Simulation summary

Q: What does DD-RSH-CAM give for an interstitial Cr atom in InAl7N8 (indium aluminum nitride) (space group Cm) (alloy with ordered site occupancies)?
A: The nearest-neighbour Cr–N distance, charge state +3 is 1.99 Å, the nearest-neighbour Cr–N distance, charge state +2 is 2.09 Å and the nearest-neighbour Cr–N distance, charge state +1 is 1.99 Å.

Task: estimate the HSE06 result for Cr at the Ga position in GaAl7N8 (gallium aluminum nitride) (space group Cm) (alloy with ordered site occupancies).
Answer: nearest-neighbour Cr–N distance, charge state +2 1.79 Å, Cr dopant offset from the lattice site at q = +2 0.03 Å, nearest-neighbour Cr–N distance, charge state +1 1.86 Å, Cr dopant offset from the lattice site at q = +1 0.04 Å, nearest-neighbour Cr–N distance, charge state 0 1.95 Å and Cr dopant offset from the lattice site at q = 0 0.06 Å

Task: estimate the DD-RSH-CAM result for Cr at the Y position in YAl3N4 (yttrium aluminum nitride) (space group Cm) (alloy with ordered site occupancies).
Answer: nearest-neighbour Cr–N distance, charge state -1 2.06 Å and Cr dopant offset from the lattice site at q = -1 0.09 Å

Q: What does DD-RSH-CAM give for Cr at the Al position in ScAl7N8 (scandium aluminum nitride) (space group Cm) (ordered alloy, Wyckoff position 2a, coordinated by 4 N at an average distance of 1.91 Å)?
A: The nearest-neighbour Cr–N distance, charge state +2 is 1.76 Å, the Cr dopant offset from the lattice site at q = +2 is 0.01 Å, the nearest-neighbour Cr–N distance, charge state +1 is 1.83 Å, the Cr dopant offset from the lattice site at q = +1 is 0.04 Å, the nearest-neighbour Cr–N distance, charge state 0 is 1.94 Å and the Cr dopant offset from the lattice site at q = 0 is 0.11 Å.

Task: estimate the HSE06 result for Cr at the Ga position in GaN (gallium nitride).
Answer: nearest-neighbour Cr–N distance, charge state +1 1.87 Å, Cr dopant offset from the lattice site at q = +1 0.03 Å, nearest-neighbour Cr–N distance, charge state 0 1.95 Å, Cr dopant offset from the lattice site at q = 0 0.05 Å, nearest-neighbour Cr–N distance, charge state -1 2.05 Å and Cr dopant offset from the lattice site at q = -1 0.02 Å

Task: estimate the r2SCAN+rVV10 result for an interstitial Cr atom in h-BN.
Answer: nearest-neighbour Cr–N distance, charge state +2 2.19 Å, nearest-neighbour Cr–N distance, charge state +1 2.18 Å, nearest-neighbour Cr–N distance, charge state 0 2.21 Å and nearest-neighbour Cr–B distance, charge state -1 2.14 Å

Q: What does DD-RSH-CAM give for Cr at the Si position in beta-N4Si3?
A: The nearest-neighbour Cr–N distance, charge state +1 is 1.78 Å, the Cr dopant offset from the lattice site at q = +1 is 0.04 Å, the nearest-neighbour Cr–N distance, charge state 0 is 1.79 Å, the Cr dopant offset from the lattice site at q = 0 is 0.06 Å, the nearest-neighbour Cr–N distance, charge state -1 is 1.89 Å and the Cr dopant offset from the lattice site at q = -1 is 0.11 Å.